DFT results

Q: What does PET-OMAD-S (machine-learned potential) give for zinc-blende HgSe?
A: The energy relative to the P3121 structure is -84.30 meV/atom.

Q: What does DFT-PBE give for BeF2 in P6222 (remark: doubtful: it includes the strain energy of another functional's geometry)?
A: The energy relative to the P3121 structure is 0.42 meV/atom.

Q: What does PBE+D3 give for alpha-cristobalite SiO2 in No. 92?
A: The energy relative to the P3121 structure is 16.15 meV/atom.

Task: estimate the DFT (LDA) result for Te in No. 65 (remark: doubtful: it includes the strain energy of another functional's geometry).
Answer: energy relative to the P3121 structure 18.69 meV/atom

Task: estimate the r²SCAN+D3(BJ) result for alpha-quartz GeO2 in No. 154 (remark: doubtful: it includes the strain energy of another functional's geometry).
Answer: energy relative to the P3121 structure 0.01 meV/atom

Task: estimate the DFT (LDA) result for Se in No. 221 (remark: doubtful: it includes the strain energy of another functional's geometry).
Answer: energy relative to the P3121 structure 60.49 meV/atom